When adsorbed CCHCHCHCC on Rh(100) is calculated with rev-vdW-DF2, the minimum adsorbate–surface C–Rh distance is 1.99 Å, the longest intra-adsorbate C-C bond length is 1.44 Å and the largest C-H bond length inside the adsorbate is 1.10 Å.